[PBE+U] KBa2V3O10 in P4/mmm: net magnetic moment = 0.00 μB per atom